crystal; system; theory; Sc Hirshfeld charge [e]; q_Hirshfeld(OH) [e]; Hirshfeld partial charge on each ethoxide ligand [e]; Hirshfeld spin population on the Sc atom; Hirshfeld spin density on the hydroxide ligand; Hirshfeld spin population on each ethoxo ligand
gaseous Sc(OH)(OEt)2⁻; doublet, anion of: diethoxo(hydroxo)scandium; ωB97X-D3(BJ); 0.15; -0.36; -0.39; 0.93; 0.02; 0.03